Ti2NbVO8 (Pmmm); DFT (PBE); mean density of states in a window of roughly ±0.4 eV centred on EF 0.419 states/eV per atom; spin polarisation near the Fermi level 60.04 %; maximum local spin moment 1.091 Bohr magnetons
CrMo7N8 (P3m1), (0001) biaxial strain, ε = +2.4%; WC (remark: doubtful: the average over energy may be far from the value at the Fermi level itself, and can even change the other way); mean density of states in a window of roughly ±0.4 eV centred on EF 0.423 states/eV per atom
ThCr2Si2-type Co2LaP2, spin-unpolarized; WC; mean density of states in a window of roughly ±0.4 eV centred on EF 0.802 states/eV per atom
In5SbSe2Te7 (P3m1), in the Bi5SbSe2Te7 lattice; r²SCAN+rVV10; mean density of states in a window of roughly ±0.4 eV centred on EF 0.319 states/eV per atom
Co3RuSi8 (C2/m), P = 10 GPa; DFT (LDA); mean density of states in a window of roughly ±0.4 eV centred on EF 0.395 states/eV per atom
Nb4FeSi (P4/mcc); DFT (r2SCAN); mean density of states in a window of roughly ±0.4 eV centred on EF 0.955 states/eV per atom
NiCdAg3Se4 (P-43m), moments aligned ferromagnetically; DFT (PBE); mean density of states in a window of roughly ±0.4 eV centred on EF 0.720 states/eV per atom; spin polarisation near the Fermi level -13.72 %; maximum local spin moment 0.709 Bohr magnetons
AuAgSb (P4/nmm); DFT (LDA); mean density of states in a window of roughly ±0.4 eV centred on EF 0.360 states/eV per atom; maximum zone-centre phonon frequency ω_max of the modelled cell 154.2 1/cm
Al8Cu2PtRu (C2), under biaxial strain of +1% in the (001) plane, other dimensions fixed; DFT (PBE); mean density of states in a window of roughly ±0.4 eV centred on EF 0.461 states/eV per atom; strain energy per atom 2.341 meV per atom; average in-plane stress (σxx + σyy)/2 (tensile > 0) 2.404 GPa
Nb2W2SSe7 (P3m1); GFN1-xTB (tight binding); mean density of states in a window of roughly ±0.4 eV centred on EF 0.568 states/eV per atom
VTaN2 (P-6), P = 3 GPa; DFT (PBE); mean density of states in a window of roughly ±0.4 eV centred on EF 0.241 states/eV per atom
Pt2GeSi (P21/c); DFT (LDA); mean density of states in a window of roughly ±0.4 eV centred on EF 0.286 states/eV per atom
Ta2ScCs2O8 (P4/mmm), in the Cs2LaTa2O8 lattice; DFT (r2SCAN) (remark: doubtful); mean density of states in a window of roughly ±0.4 eV centred on EF 0.381 states/eV per atom
Mo3TaS6Se2 (Imm2), -1% [100] uniaxial strain; GFN1-xTB (tight binding); mean density of states in a window of roughly ±0.4 eV centred on EF 0.358 states/eV per atom
B4Al2N5P (P3m1); PBE+D3(BJ) (remark: doubtful); mean density of states in a window of roughly ±0.4 eV centred on EF 0.067 states/eV per atom
ordered W0.375Mo0.625N (P-6m2), P = 20 GPa; TPSS; mean density of states in a window of roughly ±0.4 eV centred on EF 0.357 states/eV per atom
MoVSn2Se8 (Pm), +1.6% biaxial strain in the (001) plane; rev-vdW-DF2; mean density of states in a window of roughly ±0.4 eV centred on EF 0.430 states/eV per atom; strain energy per atom 2.253 meV per atom; average in-plane stress (σxx + σyy)/2 (tensile > 0) 0.893 GPa
PbAlZr3Hf3 (R-3); DFT (PBEsol); mean density of states in a window of roughly ±0.4 eV centred on EF 1.119 states/eV per atom
Ni8GeSi7 (Pm), +3% biaxial strain in the (100) plane; DFT (PBEsol); mean density of states in a window of roughly ±0.4 eV centred on EF 0.323 states/eV per atom; strain energy per atom 13.03 meV per atom; average in-plane stress (σxx + σyy)/2 (tensile > 0) 5.499 GPa
AlCo (P63/mmc), moments aligned ferromagnetically; DFT (LDA); mean density of states in a window of roughly ±0.4 eV centred on EF 0.858 states/eV per atom; spin polarisation near the Fermi level -25.02 %; maximum local spin moment 0.524 Bohr magnetons
Tl6Au4Rb (P-6m2); vdW-DF (remark: doubtful); mean density of states in a window of roughly ±0.4 eV centred on EF 0.379 states/eV per atom
WNb2TaC2 (P3m1), P3m1 configuration, 20% heteroatomic pairs; DFT (PBE); mean density of states in a window of roughly ±0.4 eV centred on EF 0.388 states/eV per atom; configurational energy relative to the ordered P3m1 structure containing 40% unlike pairs -0.309 meV per atom
TaLi2O2 (C2/m); DFT (PBE); mean density of states in a window of roughly ±0.4 eV centred on EF 0.169 states/eV per atom
NbRu4CrN6 (P-3m1); DFT (LDA); mean density of states in a window of roughly ±0.4 eV centred on EF 0.625 states/eV per atom; spin polarisation near the Fermi level 21.32 %; maximum local spin moment 1.683 Bohr magnetons